Calculated properties

r2SCAN run on MgP2 (P43212) finished: Mg root mean square displacement (1D RMSD) at 0 K = 0.060 Å, P root mean square displacement (1D RMSD) at 0 K = 0.053 Å